Relaxed structures from a DFT study of a free-standing (111) film of 5 cation layers cut from monoclinic (P21/c) Hf0.5Zr0.5O2; Hf and Zr in alternate planes, with 4 HF taken up on each face per 49 Å² cell

They can include metastable forms, forms that only their symmetry keeps from distorting, and reference structures, such as a clean host or a free molecule. Many lattices were held, and may come from another functional. Learned potentials proposed many of the starting structures, and made any amorphous part.

A film (8 F, 8 H, 10 Hf, 40 O and 10 Zr atoms), relaxed in r2SCAN+rVV10:
76
Lattice="7.2949 0 0 -3.1298 6.7151 0 0 0 29.9" pbc="T T F"
H 2.101 2.577 7.003
O 1.427 2.051 7.447
F 5.07 0.887 7.512
H 0.555 2.58 7.521
H -1.458 3.337 7.621
H -1.731 5.789 7.731
F 3.963 4.502 7.906
O -0.644 3.316 8.137
O -1.046 6.074 8.353
F 1.611 5.269 8.678
F -0.157 0.708 8.982
O 3.569 2.112 9.254
Zr 5.077 0.67 9.437
Zr 1.81 1.131 9.46
Hf 3.259 4.138 9.719
Hf -0.233 4.577 9.661
O 1.31 3.194 10.102
O 5.189 4.348 10.335
O 0.137 6.57 10.454
O 2.871 5.881 10.755
O 5.703 1.718 11.111
O 1.15 0.929 11.464
O 3.31 3.277 11.721
O -0.115 4.386 11.884
Zr 1.395 2.925 12.34
Zr 5.273 3.392 12.258
Hf 6.53 0.222 12.422
Hf -0.473 6.459 12.549
O -2.392 5.51 12.917
O 1.494 6.636 13.079
O -0.477 2.178 13.334
O 2.349 1.466 13.625
O 1.875 3.977 14.03
O 4.675 3.241 14.306
O -0.402 5.569 14.478
O 3.455 6.678 14.685
Zr -2.325 5.225 15.136
Zr 1.559 5.721 15.078
Hf 2.819 2.537 15.306
Hf 6.224 2.037 15.373
O 4.319 1.102 15.76
O 0.905 2.164 15.925
O 3.111 4.504 16.164
O -1.336 3.771 16.42
O -1.813 6.273 16.822
O 0.967 5.563 17.132
O 6.301 1.119 17.325
O 2.872 2.277 17.532
Zr 0.971 1.286 17.881
Zr 4.389 0.836 18.025
Hf -0.902 4.833 18.113
Hf 2.523 4.368 18.195
O 0.613 3.385 18.558
O 4.49 4.459 18.706
O 2.469 0.091 19.001
O 2.155 6.06 19.302
O 4.953 1.901 19.689
O 0.359 1.194 19.995
O 2.579 3.472 20.145
O -0.789 4.567 20.338
Zr 0.707 3.137 20.747
Zr 4.54 3.636 20.788
Hf 5.872 0.395 20.969
Hf -1.294 6.602 21.028
O 4.213 5.667 21.153
F 3.838 0.255 21.368
O 6.163 2.423 21.861
O 1.626 1.672 22.069
O 1.114 4.383 22.522
H 2.333 2.012 22.642
F 3.743 3.238 22.573
H 6.106 2.36 22.824
H 0.38 5.009 22.798
F -0.968 5.703 22.801
F 5.773 0.021 22.897
H 1.962 4.695 22.876

A film (8 F, 8 H, 10 Hf, 40 O and 10 Zr atoms), relaxed in r2SCAN+rVV10:
76
Lattice="7.2949 0 0 -3.1298 6.7151 0 0 0 29.6" pbc="T T F"
H 3.533 3.209 6.99
F 4.819 0.924 7.233
H 4.932 3.83 7.325
F 1.797 2.121 7.353
O 3.961 4.009 7.353
H 1.669 5.322 7.358
H -0.303 1.303 7.609
F -0.741 3.513 7.785
F -1.045 6.064 8.044
O 1.677 5.257 8.323
O -0.232 0.893 8.486
Zr 1.782 1.146 9.098
Zr 5.067 0.657 9.184
O 3.583 2.097 9.197
Hf -0.204 4.578 9.374
Hf 3.228 4.121 9.467
O 1.289 3.205 9.855
O 5.184 4.346 9.968
O 0.107 6.503 10.166
O 2.914 5.913 10.443
O 5.686 1.719 10.873
O 1.137 0.938 11.159
O 3.282 3.405 11.469
O -0.149 4.37 11.593
Zr 5.262 3.403 11.968
Zr 1.376 2.912 12.058
Hf 6.532 0.231 12.15
Hf -0.483 6.458 12.244
O -2.388 5.521 12.625
O 1.495 6.595 12.775
O -0.474 2.178 13.067
O 2.378 1.476 13.311
O 1.837 3.959 13.766
O 4.673 3.244 14.013
O -0.412 5.584 14.192
O 3.449 6.672 14.399
Zr 1.552 5.713 14.786
Zr -2.325 5.224 14.85
Hf 2.814 2.534 15.019
Hf 6.221 2.034 15.093
O 4.318 1.101 15.47
O 0.908 2.137 15.635
O 3.11 4.496 15.876
O -1.331 3.769 16.131
O -1.82 6.264 16.542
O 0.966 5.56 16.845
O 6.299 1.116 17.043
O 2.87 2.272 17.246
Zr 0.972 1.279 17.597
Zr 4.388 0.832 17.738
Hf -0.902 4.83 17.829
Hf 2.522 4.364 17.908
O 0.611 3.38 18.269
O 4.489 4.453 18.42
O 2.468 0.086 18.716
O 2.154 6.055 19.016
O 4.953 1.897 19.401
O 0.358 1.189 19.71
O 2.578 3.465 19.857
O -0.79 4.564 20.053
Zr 0.705 3.132 20.459
Zr 4.538 3.632 20.501
Hf 5.87 0.392 20.682
Hf -1.296 6.598 20.744
O 4.212 5.662 20.868
F 3.836 0.258 21.08
O 6.16 2.42 21.573
O 1.622 1.669 21.783
O 1.119 4.385 22.223
F 3.738 3.237 22.286
H 2.329 2.009 22.358
H 6.104 2.355 22.536
H 0.389 5.012 22.508
F -0.963 5.703 22.519
F 5.773 0.022 22.61
H 1.969 4.679 22.587

A film (8 F, 8 H, 10 Hf, 40 O and 10 Zr atoms), relaxed in r2SCAN+rVV10:
76
Lattice="7.2949 0 0 -3.1298 6.7151 0 0 0 30.5" pbc="T T F"
H 2.118 2.582 7.022
F 5.079 0.89 7.527
O 1.443 2.058 7.466
H 0.571 2.588 7.538
H -1.444 3.343 7.634
H -1.718 5.793 7.746
F 3.976 4.504 7.924
O -0.629 3.324 8.149
O -1.035 6.078 8.37
F 1.623 5.272 8.693
F -0.146 0.719 8.996
O 3.582 2.114 9.272
Zr 5.09 0.672 9.452
Zr 1.823 1.134 9.477
Hf 3.271 4.141 9.736
Hf -0.221 4.58 9.677
O 1.322 3.198 10.119
O 5.203 4.349 10.351
O 0.15 6.571 10.471
O 2.887 5.886 10.769
O 5.712 1.72 11.129
O 1.163 0.932 11.48
O 3.322 3.283 11.739
O -0.103 4.388 11.902
Zr 5.286 3.395 12.275
Hf 6.542 0.225 12.438
Zr 1.408 2.928 12.357
Hf -0.46 6.461 12.566
O -2.38 5.515 12.935
O 1.509 6.633 13.095
O -0.464 2.18 13.351
O 2.364 1.469 13.641
O 1.887 3.978 14.048
O 4.689 3.246 14.324
O -0.39 5.577 14.498
O 3.467 6.683 14.706
Zr 1.573 5.722 15.095
Zr -2.312 5.231 15.157
Hf 2.833 2.537 15.325
Hf 6.236 2.042 15.388
O 4.337 1.102 15.773
O 0.919 2.167 15.942
O 3.123 4.504 16.182
O -1.318 3.778 16.432
O -1.812 6.277 16.85
O 0.98 5.568 17.15
O 6.311 1.15 17.354
O 2.889 2.269 17.547
Zr 0.984 1.3 17.904
Zr 4.412 0.825 18.043
Hf -0.886 4.828 18.128
Hf 2.537 4.364 18.217
O 0.628 3.393 18.581
O 4.511 4.441 18.723
O 2.491 0.092 19.015
O 2.199 6.055 19.314
O 4.911 1.847 19.755
O 0.378 1.175 20.017
O 2.605 3.472 20.158
O -0.798 4.573 20.355
Zr 0.735 3.158 20.813
Zr 4.552 3.62 20.797
Hf 5.881 0.378 21.024
Hf -1.281 6.61 20.991
O 4.252 5.668 21.24
F 3.857 0.049 21.443
O -1.1 2.416 21.851
O 1.707 1.648 22.068
F 1.013 4.239 22.463
H 2.397 2.015 22.647
F 3.855 3.198 22.614
H 6.124 2.28 22.806
F 5.865 0.188 22.973
O -0.987 5.719 23.033
H -0.183 5.143 23.068
H -1.73 5.297 23.478

A film (8 F, 8 H, 10 Hf, 40 O and 10 Zr atoms), relaxed in r2SCAN+rVV10:
76
Lattice="7.2949 0 0 -3.1298 6.7151 0 0 0 29.4" pbc="T T F"
F 5.108 0.913 7.013
F 1.418 2.048 7.122
H 5.77 3.237 7.1
H 1.689 5.352 7.147
H 0.03 2.708 7.175
H -1.799 5.715 7.312
F 4.065 4.491 7.389
O -0.674 3.308 7.559
O -1.066 6.045 7.858
O 1.64 5.268 8.109
F -0.189 0.662 8.517
O 3.582 2.101 8.773
Zr 1.795 1.147 8.899
Zr 5.064 0.64 8.958
Hf 3.26 4.122 9.178
Hf -0.194 4.627 9.22
O 1.288 3.196 9.608
O 5.214 4.302 9.791
O 0.141 6.557 9.964
O 2.851 5.834 10.277
O 5.702 1.694 10.619
O 1.152 0.927 10.952
O 3.313 3.269 11.205
O -0.114 4.396 11.383
Zr 5.269 3.383 11.745
Zr 1.4 2.918 11.83
Hf 6.532 0.211 11.917
Hf -0.479 6.472 12.056
O -2.388 5.502 12.405
O 1.491 6.646 12.582
O -0.476 2.183 12.828
O 2.343 1.472 13.125
O 1.878 3.982 13.52
O 4.673 3.24 13.797
O -0.404 5.575 13.976
O 3.459 6.678 14.174
Zr -2.325 5.223 14.63
Zr 1.559 5.723 14.57
Hf 2.819 2.543 14.804
Hf 6.223 2.038 14.863
O 4.319 1.106 15.255
O 0.904 2.171 15.419
O 3.111 4.508 15.658
O -1.34 3.77 15.914
O -1.814 6.276 16.313
O 0.966 5.565 16.624
O 6.302 1.116 16.815
O 2.871 2.282 17.025
Zr 0.97 1.289 17.373
Zr 4.388 0.841 17.516
Hf -0.904 4.838 17.605
Hf 2.521 4.373 17.688
O 0.61 3.389 18.05
O 4.488 4.468 18.2
O 2.468 0.095 18.492
O 2.151 6.064 18.796
O 4.957 1.909 19.176
O 0.358 1.198 19.486
O 2.578 3.474 19.636
O -0.791 4.574 19.831
Zr 0.704 3.142 20.238
Zr 4.538 3.642 20.279
Hf 5.871 0.402 20.459
Hf -1.295 6.608 20.521
O 4.212 5.673 20.648
F 3.836 0.272 20.857
O 6.16 2.43 21.351
O 1.62 1.678 21.561
O 1.117 4.394 22.005
H 2.327 2.017 22.137
F 3.738 3.246 22.064
H 6.104 2.365 22.314
H 0.387 5.022 22.287
F -0.962 5.716 22.298
F 5.771 0.032 22.387
H 1.967 4.691 22.366

A film (8 F, 8 H, 10 Hf, 40 O and 10 Zr atoms), relaxed in r2SCAN+rVV10:
76
Lattice="7.2949 0 0 -3.1298 6.7151 0 0 0 29.9" pbc="T T F"
H 2.26 2.519 6.989
O 1.519 2.064 7.405
H 0.711 2.634 7.394
F 5.022 0.819 7.485
H 1.67 5.44 7.689
H -1.857 5.703 7.838
F 3.94 4.568 7.888
F -0.505 3.498 8.056
O -1.158 6.08 8.401
O 1.608 5.303 8.644
F -0.204 0.96 8.968
O 3.552 2.106 9.247
Zr 5.064 0.666 9.439
Zr 1.794 1.145 9.478
Hf 3.251 4.145 9.698
Hf -0.22 4.608 9.676
O 1.306 3.202 10.123
O 5.201 4.273 10.295
O 0.131 6.572 10.477
O 2.923 5.905 10.726
O 5.653 1.696 11.157
O 1.143 0.935 11.473
O 3.297 3.316 11.732
O -0.125 4.387 11.891
Zr 5.266 3.389 12.258
Hf 6.523 0.223 12.436
Zr 1.395 2.93 12.351
Hf -0.478 6.458 12.567
O -2.392 5.512 12.92
O 1.497 6.595 13.083
O -0.476 2.174 13.347
O 2.365 1.471 13.626
O 1.861 3.967 14.054
O 4.673 3.239 14.315
O -0.408 5.577 14.497
O 3.452 6.671 14.699
Zr -2.326 5.218 15.147
Zr 1.559 5.712 15.094
Hf 2.819 2.531 15.321
Hf 6.224 2.032 15.384
O 4.321 1.096 15.769
O 0.908 2.145 15.934
O 3.111 4.495 16.179
O -1.33 3.765 16.429
O -1.822 6.26 16.841
O 0.966 5.556 17.147
O 6.299 1.118 17.34
O 2.872 2.266 17.546
Zr 0.971 1.275 17.894
Zr 4.39 0.828 18.038
Hf -0.903 4.824 18.127
Hf 2.523 4.358 18.21
O 0.614 3.376 18.571
O 4.492 4.441 18.72
O 2.468 0.08 19.015
O 2.161 6.052 19.313
O 4.949 1.888 19.707
O 0.359 1.185 20.009
O 2.578 3.466 20.162
O -0.789 4.556 20.353
Zr 0.707 3.126 20.763
Zr 4.541 3.625 20.803
Hf 5.873 0.385 20.984
Hf -1.294 6.591 21.042
O 4.213 5.656 21.165
F 3.84 0.232 21.382
O 6.165 2.411 21.876
O 1.63 1.661 22.082
O 1.111 4.369 22.541
F 3.744 3.225 22.588
H 2.336 2.002 22.656
H 6.107 2.349 22.839
H 0.376 4.995 22.814
F -0.971 5.691 22.816
F 5.774 0.008 22.911
H 1.958 4.688 22.891
